DFT results

r2SCAN+rVV10 run on Ga₄SnSb₂Te in I4̄2m finished: pressure coefficient of the highest-frequency mode = 5.2 cm-1/GPa, Grüneisen parameter of the highest-frequency mode = 1.10, min. Grüneisen γ (modes ≥ 50 cm-1) = -1.9, bulk modulus of elasticity = 51 GPa
r2SCAN run on BaSi2O5 in Pnma finished: pressure coefficient of the highest-frequency mode = 5.7 cm-1/GPa, Grüneisen parameter of the highest-frequency mode = 0.28, min. Grüneisen γ (modes ≥ 50 cm-1) = -0.2, bulk modulus of elasticity = 57 GPa